YRhSb in F-43m, no. 216, (110) face, 6.9 Å thin film; N12; density of states N(E) averaged over approximately E_F ± 0.2 eV 0.838 states/eV per atom
RhNi2Al4 in C2/m, no. 12; PBEsol; density of states N(E) averaged over approximately E_F ± 0.4 eV 0.242 states/eV per atom
trirutile Ta2VO6, Lu substitutional on Ta (Lu_{Ta}), on 1 of 8 sublattice sites; HSE06 (remark: not the ground state; doubtful: it includes the strain energy of another functional's geometry); substitutional energy -1.4 eV
TiPtO4 in I41md, no. 109, (100) face, 9.7 Å thin film; r2SCAN; work function φ 6.9 eV
MgLa2Ge2 in P4/mbm, no. 127, neutral Ge vacancy (VGe), 30-atom simulation cell; r2SCAN; maximum displacement of a host atom from its unrelaxed position 0.186 angstrom
TiTa2W5 in I4/mmm, no. 139, neutral Ti vacancy (VTi), 32-atom simulation cell; PBEsol; density of states N(E) averaged over approximately E_F ± 0.4 eV 0.748 states/eV per atom
RhPt2Zn in R-3m, no. 166; MACE-MPA-0 (machine-learned potential); G_VRH 78.98 GPa; VRH Young's modulus 211.2 GPa; elastic stiffness constant C11 341.2 GPa; elastic stiffness constant C12 162.6 GPa; elastic stiffness constant C13 145.2 GPa; elastic stiffness constant C33 358.8 GPa
TiIrCuAl in F-43m, no. 216, (110) face, 4.3 Å thin film; vdW-DF-cx; density of states N(E) averaged over approximately E_F ± 0.2 eV 1.259 states/eV per atom
LaAg2Zn2 in I4/mmm, no. 139, (100) face, 4.3 Å thin film; PBEsol; surface formation energy 1.0 J/m2
HfCo6Si6 in P6/mmm; r²SCAN+rVV10; calculated E_g 0.0 eV
Y3PdAg2 in P4/mmm, no. 123; r2SCAN; density of states N(E) averaged over approximately E_F ± 0.4 eV 0.663 states/eV per atom
In2S2Te in I41md, no. 109; HSE06; calculated largest energy gap near the Fermi level 2.452 eV; calculated HOMO-LUMO gap 2.452 eV
KScTeS in C2/m, no. 12; r2SCAN; volume 28 Å³ per atom
TiNb2Mo3 in Amm2, no. 38; r2SCAN; lattice parameter a 3.182 angstrom; lattice parameter b 4.603 angstrom; cell length c 13.48 angstrom; calculated density 8.774 g/cm^3; average nearest-neighbor distance 2.711 angstrom; shortest interatomic distance 2.683 angstrom
La6Al2O in Fm-3m, no. 225, neutral La on the Al site (LaAl), 36-atom simulation cell; r2SCAN; density of states N(E) averaged over approximately E_F ± 0.4 eV 1.089 states/eV per atom
Hf3TiS4Se4, Te substituting for S (site 4 of 4) in a sheet, 1 in 12; r2SCAN; lattice parameter a 3.683 angstrom; lattice parameter b 12.70 angstrom; thickness excluding van der Waals radii 3.574 angstrom; average nearest-neighbor distance at the 3-coordinate dopant site 2.906 angstrom; ΔA_atom/A_atom 0.736 %